Calculated properties

- SiHCl<sub>2</sub>/Mo<sub>5</sub>Si<sub>3</sub>(110) (Si-terminated): rev-vdW-DF2 q<sub>Bader</sub>(ads) -0.35 e, work-function difference between the surface with and without the adsorbate, one adsorbate per 1.01 nm² 0.37 eV, highest harmonic vibrational frequency of the adsorbate 1525 cm^-1
- alpha-quartz SiO2 (space group P3221), Nb on Si's site, in its lowest form at each charge: HSE06 (remark: not checked against measurements) lowest principal value of the elastic dipole tensor for q = +1, E<sub>F</sub> = E<sub>VBM</sub> (positive = expansive) -0.4 eV, elastic dipole tensor, middle principal component, q = +1, E<sub>F</sub> at VBM, positive if the defect expands the lattice 3.2 eV, P<sub>1</sub> in the +1 charge state for E<sub>F</sub> = E<sub>v</sub> (elastic dipole principal values ordered P<sub>1</sub> ≥ P<sub>2</sub> ≥ P<sub>3</sub>, positive for dilatation of the crystal) 5.4 eV
- bare, unpassivated (110) NiAl, O atom (bonded to C and Ti, and to Al of the surface; one of 3 alike) of intact adsorbed Ti(OMe)4, adsorption density 1.08 nm⁻²: RPBE ΔSCF on r²SCAN+rVV10 geometries (remark: not checked against measurements) core-level O 1s binding-energy shift (relative to O bonded to C and Ti in gaseous Ti(OMe)4, after adding the adsorbate-free surface's work function) -0.38 eV
- short-circuited Mo(110)/Hf<sub>0.5</sub>Zr<sub>0.5</sub>O<sub>2</sub>(001)/Mo(110) capacitor with a polar Pca2_1 film, 8 cation planes thick, ordered alloy, bcc Mo strained to fit the film, abrupt single-domain model, polarization counted from cubic fluorite, with 1/2 O added and 1/2 H added for each outermost cation at its top interface, polarized away from the top interface, at the interface that the polarization points toward: r²SCAN+rVV10 (remark: not checked against measurements; the film reconstructed here) number of contacts from film Zr to electrode Mo, normalized by interface area 13.9 per nm², shortest contact distance between film Zr and electrode Mo atoms 2.80 Å, average Zr–Mo contact length (Zr in the film, Mo in the electrode) 3.19 Å
- a-InGaZnO (In:Ga:Zn = 3:2:1), In atom (bonded to 5 O; 3.39 Å from the defect) at an O vacancy holding one H (charge +1; as H on metal; the missing O was bonded to 2 In and 2 Ga; nearest metals Ga at 2.1 Å, In at 2.2 Å, In at 2.2 Å, Ga at 2.4 Å and In at 3.5 Å): r²SCAN (remark: not checked against measurements; a learned potential made the glass; without the cell's charged background, about 0.2 eV higher per unit of positive charge; with the core hole its sign may differ) initial-state ΔBE(In 1s) vs. the In mean in the defect-free film -0.09 eV, change in the atom's initial-state In 1s binding energy on introducing the defect 0.15 eV
- amorphous In-Zn mixed oxide with a molar In-to-Zn ratio of 1:5, O atom (bonded to 1 In and 3 Zn; 2.90 Å from the defect) at an O vacancy holding one H (charge -1; as H on metal; the missing O was bonded to 4 Zn; nearest metals Zn at 1.8 Å, Zn at 1.9 Å, Zn at 2.1 Å, Zn at 2.7 Å and Zn at 3.1 Å): HSE06 on r²SCAN geometries (remark: such values missed their lab check; a learned potential made the glass; it may ionize in a larger cell; metals trap two of the electrons, and in HSE06 such forms are almost never as stable as charge +1) ¹⁷O quadrupolar coupling constant C_Q 2.76 MHz
- a-InGaZnO<sub>4</sub> at a low density of 5.24 g/cm³, O atom (neighbours Zn at 1.85 Å (which has 3 O), Ga at 1.90 Å (5 O), Ga at 1.95 Å (4 O); 3.53 Å from the defect) at an O vacancy (charge 0; the missing O was bonded to 1 In, 1 Ga and 1 Zn; nearest metals Ga at 1.5 Å, In at 1.9 Å, Zn at 3.0 Å, Zn at 3.4 Å and Zn at 3.7 Å), broadening width 1 eV, energies corrected to reproduce the experimental peak in ZnO: r²SCAN with a full core hole (remark: such values missed their lab check; a learned potential made the glass) leading-edge position of the O K-edge XAS at σ<sub>abs</sub> = 0.25 Mb 532.17 eV, E<sub>centroid</sub> (O K-edge XAS, 528–548 eV) 538.75 eV, O K-edge XANES peak energy (peak 1 of 3) 534.3 eV, O K-edge absorption peak energy (2nd of 3 peaks) 538.2 eV, oxygen K-edge NEXAFS peak position (3rd peak out of 3) 544.4 eV
- orthorhombic Si<sub>2</sub>CN<sub>4</sub> (silicon carbodiimide nitride) (space group Aea2), H atom occupying a N lattice site (H<sub>N</sub>), site 8b, first coordination shell 1 × C, average site–C distance 1.21 Å: r²SCAN with HSE06 band edges (remark: a further charge may be stable; the carriers may be the host's own; a charge may not be stable) lowest stable net charge -2 e
- amorphous In-Ga mixed oxide with a molar In-to-Ga ratio of 2:1, O atom (bonded to 2 In and 1 Ga; 3.22 Å from the defect) at interstitial H (charge -1; as H on metal; nearest metals In at 1.9 Å, In at 2.0 Å, In at 2.4 Å, Ga at 2.7 Å and Ga at 3.2 Å): HSE06 on r²SCAN geometries (remark: such values missed their lab check; a learned potential made the glass; usually not the lowest form at this charge) ¹⁷O quadrupolar coupling constant C_Q 3.47 MHz
- tetragonal HfSiO<sub>4</sub> (hafnium(IV) silicate) (space group I4<sub>1</sub>/amd), H interstitial (H<sub>i</sub>), spin-polarized, total moment 0 μB at charge state +1 and 1 μB at charge state 0: DD-r²SCAN (remark: one charge is never the lowest (negative U); such values missed their lab check) vertical transition energy for radiative electron capture, initial charge state +1 0.34 eV, E<sub>abs</sub> for electron photoemission to the conduction band from q = 0 (vertical) 6.56 eV, classical (Franck-Condon) emission energy for radiative hole capture at charge 0 2.03 eV, E<sub>opt</sub> (vertical), hole photoionization to the valence band from charge +1 8.25 eV
- a-InGaZnO (In:Ga:Zn = 4:1:1), Zn atom (bonded to 4 O; 2.54 Å from the defect) at an O vacancy holding one H (charge -1; as H on metal; the missing O was bonded to 2 In, 1 Ga and 1 Zn; nearest metals Zn at 1.8 Å, In at 1.8 Å, Zn at 2.5 Å, In at 2.7 Å and In at 3.5 Å): r²SCAN (remark: such values missed their lab check; a learned potential made the glass; it may ionize in a larger cell; metals trap two of the electrons, and in HSE06 such forms are almost never as stable as charge +1) nuclear quadrupole coupling constant C_Q of ⁶⁷Zn 43.8 MHz, quadrupole asymmetry parameter η 0.68
- [MnCl<sub>3</sub>(H<sub>2</sub>O)<sub>2</sub>]⁻ in aqueous solution, trigonal bipyramidal, sextet: B3LYP-D4/C-PCM with no outer waters shortest Mn–Cl bond distance 2.396 Å, d<sub>max</sub>(Mn–Cl) 2.421 Å, r(Mn–O<sub>water</sub>) 2.311 Å
- dissociation of rearranged SO<sub>2</sub>Br⁺ into SO<sub>2</sub>⁺ and Br in the gas phase: ωB97M-V//ωB97X-D3(BJ) (remark: not checked against measurements) 0 K dissociation energy 2.66 eV
- silicon (100) surface in the 2×1 reconstruction with one hydrogen atom bonded to each dimer atom, C atom (in C8H11O2Si; bonded to 2 C and Si) of the adsorbed product of the step Si-H* + SiPh(OMe)3 → Si-SiPh(OMe)2* + MeOH, adsorption density 0.85 nm⁻²: r²SCAN ΔSCF on r²SCAN+rVV10 geometries (remark: its lab check passed, but had no case like this; the product may have lower forms) BE(C 1s) relative to E<sub>vac</sub> of the surface prior to adsorption (single-line experimental calibration) 288.77 eV
- amorphous HfO<sub>2</sub> at zero adsorbate coverage, etch step CH2F2(g) → CH2F (on 1 Hf and 1 O) + F (on 1 Hf) (CH2F2 breaking its C-F bond), 1.19 nm² supercell: ωB97M-V//r²SCAN+rVV10 (remark: not checked against measurements; one patch of a glass that a learned potential made) pre-reaction adsorption energy, negative for a bound state -0.98 eV, reaction energy relative to the separated reactants -3.10 eV
- gaseous TiBr2, name: titanium dibromide: PBE0-D3(BJ)//ωB97X-D3(BJ) (remark: not checked against measurements; a ground state's spin is unsure) AEA 1.49 eV, vertical detachment energy of the anion 1.71 eV